Computed values

| crystal | symmetry | case | method | result |
|---|---|---|---|---|
| Mn₃Fe₃Ga₂ | C2/m | +2.4% (010) biaxial strain, out-of-plane dimension fixed | PBEsol | mean nearest-neighbour distance 2.524 Å; minimum first-shell distance around Fe 2.525 Å; distance from iron to the furthest atom in its first coordination sphere 2.659 Å |
| BaSrZr₂O₆ | R3m | +2.25% (0001) biaxial strain, out-of-plane dimension fixed | PBEsol | mean nearest-neighbour distance 2.228 Å; minimum first-shell distance around Zr 2.082 Å; distance from zirconium to the furthest atom in its first coordination sphere 2.145 Å |